First-principles data

crystal & case & functional & remark & ⁶⁷Zn NMR quadrupolar coupling parameter C_Q [MHz] & EFG asymmetry parameter η \\
\hline
non-crystalline Ga-Zn oxide of metal composition Ga:Zn = 1:2 & Zn atom (with a share of the trapped electrons; neighbours O at 2.03, 2.16 and 2.42 Å; nearest metal Zn at 2.44 Å; 2.08 Å from the defect) at an O vacancy holding one H (charge -1; as H on metal; the missing O was bonded to 1 Ga and 3 Zn; nearest metals Ga at 1.8 Å, Zn at 2.1 Å, Zn at 2.2 Å, Zn at 2.8 Å and Zn at 3.2 Å) & r2SCAN & such values missed their lab check; a learned potential made the glass; metals trap two of the electrons, and in HSE06 such forms are almost never as stable as charge +1; the sign means little, as η is near 1 & 34.1 & 0.97 \\
non-crystalline Ga-Zn oxide of metal composition Ga:Zn = 1:5 & Zn atom (bonded to 4 O; 3.09 Å from the defect) at an O vacancy holding one H (charge +1; as H on metal; the missing O was bonded to 1 Ga and 3 Zn; nearest metals Zn at 1.9 Å, Ga at 2.0 Å, Zn at 2.0 Å, Zn at 2.4 Å and Zn at 3.1 Å) & r2SCAN & such values missed their lab check; a learned potential made the glass & 19.2 & 0.78 \\